Computed values

HSE06 predicts that Al on Y's site next to Ca on Y's site in cubic Y2O3 in Ia-3 (charge 0, spin 1/2, on the Y site with 6 O at a mean 2.28 Å and the Y site with 6 O at a mean 2.28 Å, about C1 symmetry, nucleus: Y with 6 O at 2.24 to 2.35 Å, 5.0 Å from the atom with the most spin) (remark: a lower, rearranged state exists; the isotropic part lacks core polarization) has a ⁸⁹Y isotropic hyperfine coupling constant of -0.52 MHz and an anisotropic ⁸⁹Y hyperfine parameter b (A∥ = a + 2b) of -0.41 MHz.